Calculated properties

crystal	space group	case	theory	remark	highest-frequency Γ mode without LO–TO splitting [cm^-1]
ordered Sn0.6Ge0.2Si0.2	R3m	under +1.8% shear between [1-100] and [0001]	GFN1-xTB (tight binding)	without LO-TO splitting	376
CuAg3Zn4	P4/mmm	-	PBEsol	without LO-TO splitting	192
PtZnAgSb	F-43m	-	PBEsol	without LO-TO splitting	121
Pd2InF8	C2/m	+1% uniaxial strain along [010]	PBEsol	without LO-TO splitting	581
ZrTi2B6	R-3m	-	HSE06	without LO-TO splitting	900
AlInSbBi	Pmm2	-2.4% biaxial strain in the (010) plane	PET-OMAD-S+D3(BJ) (machine-learned potential)	without LO-TO splitting	318
Mg2CdZnO4	R-3m	at a pressure of 10 GPa	PBEsol	without LO-TO splitting	639
rock-salt BaTe	Fm-3m	at 1 GPa	PBEsol	without LO-TO splitting	102